calcium samarium hydride CaSm3H6 [R-3m, rhombohedral]
functional: PBE
ΔEf: -0.57 eV/atom

TiOF (titanium(III) oxyfluoride) [P21/c, monoclinic]
functional: r2SCAN+U
ΔEf: -3.39 eV/atom

BaMn(SO4)2 [P321]
functional: r2SCAN
ΔEf: -2.07 eV/atom

barium lead oxide Ba3Pb5O12 [R3, rhombohedral]
functional: r2SCAN
ΔEf: -1.69 eV/atom

titanium cobalt ruthenium germanide TiCoRuGe [F-43m, cubic]
functional: r2SCAN
ΔEf: -0.55 eV/atom

MgH2 [P4/nmm]
functional: r2SCAN
ΔEf: -0.15 eV/atom
experiment: MgH2 (rutile type, P42/mnm): formation enthalpy -0.257 eV/atom (298 K)

Y3Ni3BiSb2 [Imm2]
functional: r2SCAN
ΔEf: -0.91 eV/atom

cesium thallium yttrium telluride CsTlY2Te4 [P63/mmc, hexagonal]
functional: r2SCAN+rVV10
ΔEf: -1.46 eV/atom

tantalum iridium boride Ta3IrB4 [Pmmm, orthorhombic]
functional: PBE
ΔEf: -0.69 eV/atom

chromium fluoride Cr3F7 [C2/m, monoclinic]
functional: r2SCAN+U
ΔEf: -2.81 eV/atom

Ta6Os2PdSe [P4/nmm]
functional: PBE
ΔEf: -0.31 eV/atom

GdMg2Pd [Cmcm]
functional: PBE
ΔEf: -0.52 eV/atom